Computed values

## EtCOOH adsorbed on hydroxylated anatase TiO2(001), with 4.7 terminal OH per nm², coverage 0.78 per nm², intact
r2SCAN+rVV10 results
remark: the real surface's reconstruction is left out
deformation energy of the surface: 1.37 eV
E<sub>def</sub>(adsorbate): 0.64 eV
interaction energy between the distorted adsorbate and distorted surface: -2.95 eV
nonlocal dispersion contribution to the adsorption energy: -0.36 eV

## clean Si(001)-(2×1), reaction NH3(g) → NH2* + H* (dissociative adsorption) at the two atoms of one dimer (bare Ge and bare Ge), 2.36 nm² cell
r2SCAN+rVV10 results
TS distance between the N and Ge atoms that become bonded: 1.95 Å
TS distance between the H and Ge atoms that become bonded: 1.73 Å
R(N-H) in the transition-state geometry, bond broken: 1.57 Å
lower bound on the magnitude of the imaginary frequency at the transition state: 1188 cm⁻¹